DFT results

formula & symmetry & case & functional & remark & result \\
\hline
[MoOCl2(H2O)3] in water & - & distorted octahedral, S = 0 & B3LYP-D4/C-PCM with no outer waters & - & Mo–Cl bond distance 2.455 angstrom; Mo–O_oxo distance 1.676 angstrom; distance from Mo to the nearest coordinated water oxygen 2.125 angstrom; longest Mo–O(aqua) distance 2.405 angstrom \\
a-InGaZnO4 (low density, 4.75 g/cc) & - & O atom (neighbours Ga at 2.03 Å (which has 5 O), In at 2.09 Å (5 O), In at 2.16 Å (4 O), Zn at 2.21 Å (4 O)), quenched sample no. 1, free of defects, convolved with a 1 eV broadening function, energies calibrated on the observed peak of ZnO & r2SCAN with half a core hole & not checked against measurements; a learned potential made the glass & O K-edge σ_abs at peak 1 of 4 0.99 Mb; O K-edge absorption cross section at the 2nd of 4 peaks 1.14 Mb; O K-edge NEXAFS cross section at the 3rd of 4 maxima 0.63 Mb; O K-edge absorption cross section at the 4th of 4 peaks 0.44 Mb \\
Al(N(CH3)2)(iPr-amd) adsorbed on Al/Ni-terminated NiAl(110) & - & iPr-amd: N,N'-diisopropylacetamidinate & RPBE//rev-vdW-DF2 & the same calculation in rev-vdW-DF2 missed its lab check & ΔEf [Al(s), CH4(g), NH3(g), H2(g) reference] 9.10 eV \\
the gas-phase reaction ZnHEt → ZnEt + H & - & - & a collision-limit estimate on ωB97M-V//PBE0-D3(BJ) & not checked against measurements & log10 of the upper-bound first-order rate constant (s⁻¹) in the high-pressure limit at 200 °C -19.5; log10 of the upper-bound first-order rate constant (s⁻¹) in the high-pressure limit at 300 °C -13.2; log10 of the upper-bound first-order rate constant (s⁻¹) in the high-pressure limit at 400 °C -8.8 \\
amorphous 1:3:6 indium-gallium-zinc oxide & - & O atom (neighbours Zn at 1.88 Å (which has 5 O), Ga at 1.89 Å (4 O), Zn at 1.92 Å (4 O); 2.42 Å from the defect) at interstitial H (charge -1; as H on metal; nearest metals Ga at 1.6 Å, Zn at 1.9 Å, Ga at 2.5 Å, Zn at 3.2 Å and Zn at 3.5 Å) & r2SCAN ΔSCF & not checked against measurements; a learned potential made the glass; usually not the lowest form at this charge; without the cell's charged background, about 0.2 eV higher per unit of positive charge & O 1s binding energy relative to the average for oxygen in the defect-free film -0.89 eV \\
clean tungsten (110) surface & - & ordered monolayer of the phosphonic acid C6H7O3P (R-PO(OH)2 → RPO3H* + ½ H2, R = phenyl), molecular coverage 4.04 nm⁻², 2 per periodic cell & optB88-vdW on rev-vdW-DF2 geometries & not checked against measurements; noisy by about 0.05 eV & surface work function prior to functionalisation 5.07 eV \\
amorphous Ga2O3 (a-Ga2O3) & - & H atom (neighbours Ga at 1.53 Å (which has 3 O); nearest O at 2.71 and 2.72 Å) at an O vacancy holding one H (charge 0; as H on metal; the missing O was bonded to 3 Ga; nearest metals Ga at 1.8 Å, Ga at 2.0 Å, Ga at 2.1 Å, Ga at 3.2 Å and Ga at 3.4 Å) & HSE06 on r2SCAN geometries & a learned potential made the glass; this form is never the stable one in HSE06 & l = 0 component of the spin population in the atom's PAW augmentation sphere 0.015 electrons \\
pristine Ru(0001) & - & reaction [C4H7O2]* + HfCp(NMe2)3 → NMe2* + [C4H7O2]Hf(C5H5)(NMe2)2* (HfCp(NMe2)3 = (cyclopentadienyl)tris(dimethylamido)hafnium) at a full inhibitor layer of butanoic acid (bound by nPrCOOH → C4H7O2* + ½ H2; 6.3 per nm²), less one molecule per cell,, slab cell with a surface area of 1.57 nm² & rev-vdW-DF2//r2SCAN+rVV10 & not checked against measurements; a structure isn't fully relaxed; a surface atom is drawn up, over an unknown barrier; from a constrained structure, not a true saddle; its electronic state is in doubt & transition-state energy relative to the separated reactants 6.48 eV; activation barrier relative to the adsorbed state 6.99 eV \\
c-Si & - & Ge interstitial, spin magnetic moments of 0 and 1 μB in charge states 0 and -1, respectively & DD-r2SCAN & such values missed their lab check & Franck–Condon relaxation energy in charge state 0 after a vertical transition from charge state -1 0.06 eV; Huang-Rhys parameter for charge state 0, from the relaxed geometry of charge state -1 3.2; effective harmonic phonon energy of the q = 0 potential energy curve in the 0/-1 configuration coordinate diagram 19 meV; Franck–Condon relaxation energy in charge state -1 after a vertical transition from charge state 0 0.06 eV; Huang-Rhys parameter for charge state -1, from the relaxed geometry of charge state 0 3.0; effective harmonic phonon energy of the q = -1 potential energy curve in the 0/-1 configuration coordinate diagram 19 meV \\
amorphous 2:1:2 indium-gallium-zinc oxide & - & In atom (bonded to 5 O; 3.78 Å from the defect) at interstitial H (charge +1; as a hydroxyl; nearest metals In at 2.5 Å, In at 2.7 Å, In at 2.8 Å, Zn at 2.8 Å and In at 2.9 Å) & HSE06 on r2SCAN geometries & such values missed their lab check, which had only other elements; a learned potential made the glass; includes a lasting rearrangement of the glass; the sign means little, as η is near 1 & C_Q (e²qQ/h) of ¹¹⁵In 240 MHz \\
the reaction cyclo[C(CH2CH3)CH2CH2CH2CH]* → cyclo[C(CH2CH3)CH2CH2CHCH]* + H* on Mo(110) & - & - & harmonic transition-state theory on r2SCAN+rVV10//rev-vdW-DF2 & the same calculation in rev-vdW-DF2 missed its lab check on barriers & decadic logarithm of the forward rate coefficient in s⁻¹ at 200 °C 10.5; decadic logarithm of the forward rate coefficient in s⁻¹ at 300 °C 11.0; decadic logarithm of the forward rate coefficient in s⁻¹ at 400 °C 11.3; lg(k_rev/s⁻¹) at 300 °C, site-normalised, unit coverages 4.3; log10 of the reactive sticking coefficient at 300 °C 0.0 \\
amorphous Si3N4 with 4.3 NH2 and 4.3 NH per nm² & - & reaction [C6H5S]* + Mo(CO)6 → [C6H5S]Mo(CO)5* + CO at a full inhibitor layer of benzenethiol (bound by PhSH + NH2* → C6H5S* + NH3; 3.4 per nm²), 1.16 nm² cell & ωB97M-V//r2SCAN+rVV10 & not checked against measurements; its edge-sharing tetrahedra may be unusually reactive; one patch of a glass that a learned potential made; the slab has a lower form & energy change of reaction from isolated reactants to adsorbed products 1.35 eV \\
reaction Co(Me-amd)2(g) + 6 SiH2Cl2(g) → CoSi2(s) + 2 CH3NC(CH3)NCH2(g) + 4 SiHCl3(g) + 5 H2(g) & - & Me-amd: N,N'-dimethylacetamidinate & optB88-vdW//rev-vdW-DF2 & this method missed its lab check, putting depositions too far uphill & reaction energy without zero-point or thermal corrections 0.11 eV; Gibbs reaction energy at 200 °C, all gases at 1 bar each -2.26 eV; Gibbs reaction energy at 300 °C, all gases at 1 bar each -2.65 eV; Gibbs reaction energy at 400 °C, all gases at 1 bar each -3.06 eV \\
amorphous 1:2:1 indium-gallium-zinc oxide & - & In atom (bonded to 5 O; 2.44 Å from the defect) at an O vacancy (charge +2; the missing O was bonded to 1 In and 2 Ga; nearest metals Ga at 2.0 Å, In at 2.4 Å, Ga at 2.6 Å, Zn at 2.6 Å and In at 3.2 Å) & DFT (r2SCAN) & not checked against measurements; a learned potential made the glass; includes a lasting rearrangement of the glass; without the cell's charged background, about 0.2 eV higher per unit of positive charge; with the core hole its sign may differ & initial-state contribution to the In 1s binding energy shift from the average over In atoms in the defect-free film 0.47 eV; change in the atom's initial-state In 1s binding energy on introducing the defect 0.07 eV \\
pristine TiN(100) & - & tricarbonyl(cycloheptatriene)molybdenum adsorbed, slab cell with a surface area of 1.16 nm² & RPBE//r2SCAN+rVV10 & not checked against measurements; the adsorbed molecule has a nearly broken bond & adsorption energy of the intact molecule, negative when bound 0.48 eV \\
YSi & Cmcm, #63 & off-stoichiometric, +0.2 at.% Y & r2SCAN + dilute-defect thermodynamics & this method missed its lab check on diffusion in compounds & apparent activation energy for diffusion parallel to c by the Si vacancy mechanism at 300 °C, formation and migration energies combined 1.27 eV; apparent activation energy for diffusion parallel to c by the Y vacancy mechanism at 300 °C, formation and migration energies combined 5.99 eV; Ea = E_f + Em for diffusion along [001] mediated by Y antisite-vacancy pairs at 300 °C, effective value 2.47 eV; effective diffusion activation energy, interstitial Y, c direction, 300 °C, including formation and migration contributions 6.04 eV \\